Crystal & Space group & System & Theory & Remark & ⁶⁹Ga principal hyperfine coupling constant (smallest in magnitude) [MHz] & Gallium-69 hyperfine parameter along the principal axis of second-strongest coupling [MHz] & ⁶⁹Ga principal hyperfine coupling constant (largest in magnitude) [MHz] \\
\hline
monoclinic Ga2O3 & - & Be substituting for Ga, charge 0, spin 1/2, on the Ga site with 4 O at a mean 1.84 Å, about Cs symmetry, nucleus: Ga with 4 O at 1.82 to 1.86 Å, 3.24 Å from the atom with the most spin & HSE06 & the isotropic part lacks core polarization & -1.26 & -2.58 & -2.83 \\
wurtzite GaN & P63mc & Cd on Ga's site next to Fe on Ga's site, charge 0, spin 2, about C1 symmetry, nucleus: Ga with 4 N at 1.93 to 1.96 Å, 3.23 Å from the atom with the most spin & HSE06 & the isotropic part lacks core polarization & 20.6 & 21.1 & 26.5 \\
zinc-blende GaAs & - & Ir substituting for Ga, charge +1, spin 1/2, about C3v symmetry, nucleus: Ga with 4 As at 2.45 to 2.46 Å, 7.02 Å from the atom with the most spin, mean of 3 alike & HSE06 & sensitive to the k-mesh; rough, as it's sensitive to the k-mesh; the isotropic part lacks core polarization & 18.0 & 18.1 & 20.9 \\